r²SCAN run on Mg2InRu3Ir3Sn3 in Imm2 finished: In–neighbour distance averaged over the 8 closest atoms = 2.734 angstrom